When WPd$_{3}$ (Pm-3n) is calculated with EAM (force field), the incompressibility is 195 GPa. When FeV$_{3}$P$_{4}$ (Pm) is calculated with PET-OMat-S (machine-learned potential), the incompressibility is 160 GPa. When Nb$_{2}$Co$_{8}$NiTi (P3m1) is calculated with SevenNet-0 (machine-learned potential), the incompressibility is 194 GPa. When Pt$_{7}$Pb (Fm-3m) is calculated with GFN1-xTB (tight binding), the incompressibility is 174 GPa.